Calculated properties

Co5Ni6Rh (Cmmm) by DFT-r2SCAN -> DOS at the Fermi level 0.68 per eV per atom
Ca4Au2Ge (R-3m) by DFT-r2SCAN -> DOS at the Fermi level 0.30 per eV per atom
SrNiZr2N4 (Cmcm) by DFT-r2SCAN -> DOS at the Fermi level 0.14 per eV per atom
Au2SbF8 (C2/m) by r2SCAN+rVV10 -> DOS at the Fermi level 0.061 per eV per atom
BaAu5Ga2 (Pnma) by DFT-r2SCAN -> DOS at the Fermi level 0.31 per eV per atom
Cr2NiPd8 (C2/m) by DFT-r2SCAN -> DOS at the Fermi level 0.87 per eV per atom
Zr3AlB4 (Pmmm) by DFT-r2SCAN -> DOS at the Fermi level 0.26 per eV per atom
Y8Sn3Te4S (R-3m) by r2SCAN+rVV10 -> DOS at the Fermi level 0.27 per eV per atom
Pd8Zn2Si (Immm) by DFT-r2SCAN -> DOS at the Fermi level 0.31 per eV per atom
Fe2Rh5Cu (I4/mmm) by DFT-r2SCAN -> DOS at the Fermi level 0.65 per eV per atom
EuPtAl2Ge (I4mm) by DFT-r2SCAN -> DOS at the Fermi level 0.53 per eV per atom
Ba2AgIn3Al4 (P-4m2) by DFT-r2SCAN -> DOS at the Fermi level 0.33 per eV per atom
ScPd7 (Fm-3m) by DFT-r2SCAN -> DOS at the Fermi level 0.89 per eV per atom
CrRuRh2 (Pmm2) by DFT-r2SCAN -> DOS at the Fermi level 0.82 per eV per atom
BaCa2Zn2Ge2 (R-3m) by DFT-r2SCAN -> DOS at the Fermi level 0.36 per eV per atom
Ca2AuSn (Amm2) by DFT-r2SCAN -> DOS at the Fermi level 0.35 per eV per atom
Ti2CoPt (P4/mmm) by DFT-r2SCAN -> DOS at the Fermi level 0.61 per eV per atom
Ba2Zn4In3Al (P-4m2) by DFT-r2SCAN -> DOS at the Fermi level 0.40 per eV per atom
Ca3AgAu4 (P4/mmm) by DFT-r2SCAN -> DOS at the Fermi level 0.38 per eV per atom
C40 TaSi2 (P6422) by DFT-r2SCAN -> DOS at the Fermi level 0.31 per eV per atom
SrAg2Sn2 (P4/nmm) by DFT-r2SCAN -> DOS at the Fermi level 0.39 per eV per atom
Cu4In (Imma) by DFT-r2SCAN -> DOS at the Fermi level 0.30 per eV per atom
MgVRh (I4/mmm) by DFT-r2SCAN -> DOS at the Fermi level 0.41 per eV per atom
RuPd7Pt4 (P-3m1) by DFT-r2SCAN -> DOS at the Fermi level 1.45 per eV per atom